Q: What does HSE06 give for CsSrBi (P4/nmm)?
A: The calculated largest gap near E_F is 1.379 eV and the calculated E_LUMO − E_HOMO is 1.379 eV.

Q: What does r2SCAN give for As substituting for C in Y2CSe (P63/mmc) (1 in 8)?
A: The substitutional energy is -1.67 eV.

Q: What does PBEsol give for Ge substituting for C in Ta2GaC MAX phase (P63/mmc) (1 in 8)?
A: The substitutional energy is 4.83 eV.

Q: What does r2SCAN give for the point defect In_Pb in AgPb2ClBr4 (C2/m) (1 out of 6)?
A: The a is 13.14 Å, the b is 4.195 Å, the cell parameter along the c axis is 8.980 Å, the mean dopant-site bond length (CN = 8) is 3.214 Å and the change in average atomic volume is 0.602 %.

Task: estimate the PBEsol result for the point defect Mg_Ge in MgAgAs-type TiPtGe (1 out of 8) (remark: doubtful: the moment doesn't fit the electron count, so bands are partly filled on this k-mesh).
Answer: calculated largest gap near E_F 0.441 eV and calculated E_LUMO − E_HOMO 0.000 eV

Task: estimate the HSE06 result for a thin film exposing the (10-10) face of WCr2 (approx. thickness 8 Å, Mo instead of the outermost Cr).
Answer: DOS near E_F (about ±0.2 eV) 0.646 states/eV per atom

Task: estimate the MS-B86bl result for NaCl-type GaAs.
Answer: DOS near E_F (about ±0.4 eV) 0.477 states/eV per atom

Q: What does r2SCAN give for a neutral O interstitial in CuF3 (P6322) (24-atom cell) (remark: doubtful: the cells may be in different spin or electronic states, so their differences needn't come from the stated change)?
A: The net magnetic moment of the simulation cell (spin only) is 0.000 Bohr magnetons.

Task: estimate the HSE06 result for the (100) surface of KCd2F5 (Immm) (5.2 Å film).
Answer: average nearest-neighbor distance ⟨d_NN⟩ 2.226 Å, slab thickness d between the centres of the outermost atoms 4.920 Å and smallest interatomic separation 2.102 Å

Task: estimate the MS-PBEl result for the point defect V_Hf⁰ in Y2HfP3 (I4/mmm) (30-site supercell).
Answer: DOS near E_F (about ±0.4 eV) 0.149 states/eV per atom

Q: What does HSE06 give for CuAgCdGeSTe3 (P1)?
A: The crystallographic density D_x is 5.711 g cm⁻³, the average nearest-neighbor distance ⟨d_NN⟩ is 2.480 Å, the average distance from Cu to its 4 nearest neighbors is 2.532 Å and the average distance from Ag to its 4 nearest neighbors is 2.722 Å.

Task: estimate the HSE06 result for Fr2LiYAt6 (I4/mmm) (remark: doubtful).
Answer: calculated largest gap near E_F 3.470 eV and calculated E_LUMO − E_HOMO 3.470 eV